Simulation summary

Cs$_2$Sn$_2$Br$_3$I$_3$ (Pmmm, orthorhombic), +1.5% (001) biaxial strain by DFT-PBE -> longest distance from Cs to its first shell of neighbours 4.533 Å, strain normal to the (001) plane -0.434 %
MgZn$_5$Se$_6$ (Cm, monoclinic) by DFT-PBE -> hole mass (harmonic mean over directions) 0.306 m_e
BiVS$_4$ (P-6m2, hexagonal), uniaxial ε_[11-20] = +2.4%, ε$_⊥$ = 0 by PBE+D3(BJ) -> magnetic moment 0.2 μB/atom
alpha-quartz germanium(IV) oxide (P3$_1$21, trigonal) by DFT-r2SCAN (remark: doubtful: it includes the strain energy of another functional's geometry) -> formation energy -1.7 eV/atom [lab value: formation enthalpy = -131.7 kcal/mol (quartz type)]
TaNbO$_5$ (P2/m, monoclinic) by DFT-PBEsol -> calculated band gap 1.8 eV
InGa2PBi2 (P3m1) by PET-OMat-S (machine-learned potential) (remark: without LO-TO splitting) -> highest zone-center phonon 302 cm-1
Si$_2$GeO$_6$ (C2, monoclinic) by DFT-PBEsol -> electron effective mass 0.52 m_e
NbNi$_4$Sn (F-43m, cubic), constrained to the ZrNi$_4$Sn lattice by DFT-PBEsol -> calculated band gap 0.0 eV
B4 magnesium monoxide by DFT-PBEsol -> static dielectric constant 6 [lab value: MgO (Fm-3m): static permittivity = 9.65]
RbIF$_2$ (R-3m, rhombohedral), constrained to the CsIF$_2$ lattice by DFT-PBEsol -> mean distance to the nearest neighbour 2.329 Å, mean distance from the Rb site to its 2 nearest neighbours 2.980 Å
ordered GaSe$_{0.5}$S$_{0.5}$ (P-6m2, hexagonal) by r2SCAN+rVV10 -> calculated smallest direct gap 1.649 eV
ordered InSe$_{0.5}$S$_{0.5}$, two-dimensional structure by DFT-r2SCAN (remark: doubtful) -> ionization potential 6.5 eV
ordered Si$_{0.5}$Ge$_{0.25}$Sn$_{0.25}$ (P-4m2, tetragonal), -2% (001) biaxial strain by DFT-PBEsol -> energy relative to the unstrained cell 7.725 meV/atom, mean in-plane stress, positive in tension -2.597 GPa
Ge$_8$SiC (Imm2, orthorhombic) by DFT-PBE -> lattice constant a 3.884 Å, lattice constant b 3.888 Å, lattice constant c 27.66 Å, density 4.938 g/cm³, mean distance to the nearest neighbour 2.360 Å, shortest distance from C to its first shell of neighbours 2.205 Å
Mn$_3$PtC (P-4m2, tetragonal) by DFT-r2SCAN -> density of states within about 0.4 eV of the Fermi level 0.415 states/eV per atom, largest spin moment on one atom 3.534 μB
Li2TaNbO6 (C2), -0.5% uniaxial strain along [001] by SevenNet-l3i5 (machine-learned potential) -> energy relative to the unstrained cell 0.092 meV/atom, uniaxial stress, positive in tension -0.460 GPa